Simulation summary

Task: estimate the r2SCAN result for the palladium gold sulfide PdAuS2 [R-3m, no. 166].
Answer: resistivity times mean free path along worst axis 22.3 ×10⁻¹⁶ Ω m²

Q: What does r2SCAN give for the calcium ruthenium boride CaRu2B2 [C2/c, no. 15]?
A: The resistivity times mean free path along worst axis is 35.8 ×10⁻¹⁶ Ω m².

Task: estimate the r2SCAN result for the Zr-Ir-Zn compound Zr3Ir2Zn3 [P-62m, no. 189].
Answer: resistivity times mean free path along worst axis 22.5 ×10⁻¹⁶ Ω m²

Q: What does r2SCAN give for the Ti-Ag-Zn compound Ti2AgZn [P4mm, no. 99]?
A: The resistivity times mean free path along worst axis is 17.0 ×10⁻¹⁶ Ω m².

Task: estimate the r2SCAN result for the Ag-Zn compound Ag5Zn3 [P4/mmm, no. 123].
Answer: resistivity times mean free path along worst axis 10.1 ×10⁻¹⁶ Ω m²

Task: estimate the r2SCAN result for the Hf-Ru-Cu compound Hf5Ru4Cu [P4/mmm, no. 123].
Answer: resistivity times mean free path along worst axis 31.5 ×10⁻¹⁶ Ω m²

Task: estimate the r2SCAN result for the nickel rhodium arsenide NiRhAs [P4/nmm, no. 129].
Answer: resistivity times mean free path along worst axis 38.0 ×10⁻¹⁶ Ω m²

Q: What does r2SCAN give for the Sc-Hf-Zn compound ScHf4Zn5 [P4/mmm, no. 123]?
A: The resistivity times mean free path along worst axis is 40.8 ×10⁻¹⁶ Ω m².

Task: estimate the r2SCAN result for the Ca-Y-Ni compound Ca3Y3Ni4 [Amm2, no. 38].
Answer: resistivity times mean free path along worst axis 28.9 ×10⁻¹⁶ Ω m²

Q: What does r2SCAN+rVV10 give for Ba3Au4Sb2 [C2/m]?
A: The resistivity times mean free path along worst axis is 526 ×10⁻¹⁶ Ω m².

Q: What does r2SCAN give for Nb5In2 [C2/m]?
A: The resistivity times mean free path along worst axis is 24.2 ×10⁻¹⁶ Ω m².

Task: estimate the r2SCAN result for MgNi2P2 [I4/mmm].
Answer: resistivity times mean free path along worst axis 12.9 ×10⁻¹⁶ Ω m²